Computed values

a-SiO2 with 4.1 Si-CH3 groups/nm², etch step (*O)3Si(CH3) + HF(g) → (*O)2SiF(CH3) + *OH (HF breaking the Si-O back bond), Si site, reactant r(Si-O) = 1.62, 1.64, 1.67 Å and r(Si-C) = 1.85 Å, rupture of the 1.62 Å bond, A_cell = 1.45 nm² by r2SCAN+rVV10 (remark: not checked against measurements; one patch of a glass that a learned potential made; one site of one small amorphous model) => E_ads of the reactant (negative if bound) -0.43 eV, energy of reaction from isolated reactants to product at the most favorable site sampled -2.15 eV
dimer-reconstructed clean (100) surface of silicon, p(2×2) with buckled dimers, etch step NF3(g) → F (on 1 Si) + NF2 (on 1 Si) (NF3 breaking its N-F bond), in-plane supercell area: 1.18 nm2 by RPBE//r2SCAN+rVV10 (remark: not checked against measurements) => reactant adsorption energy before reaction (negative means binding) 0.27 eV, reaction energy with the separated reactants as the zero of energy -3.92 eV